DFT results

manganese disulphide (MnS2) [R-3m] | rev-vdW-DF2 | net moment 0.9 μB per atom
LaNi5 [P6/mmm], on the lattice of PuNi5 | r²SCAN+SOC | net moment 0.3 μB per atom
Ni7Cd [Fm-3m], on the lattice of Ni7Zn | PBEsol+SOC (remark: doubtful) | net moment 0.4 μB per atom
rhenium ditelluride (ReTe2) [P-3m1] | DFT (LDA) | net moment 0.3 μB per atom